Calculated properties

crystal & space group & theory & single-crystal elastic constant C33 [GPa] & single-crystal elastic constant C44 [GPa] & Poisson's ratio νH in the Hill approximation & vL (polycrystal) [km/s] & S-wave velocity of the polycrystalline material [km/s] & elastic Debye temperature θD [K] \\
\hline
hexagonal Ta3AlB8 & P6/mmm & DFT (PBEsol) & 404.7 & 114.7 & 0.238 & 6.910 & 4.052 & 644.0 \\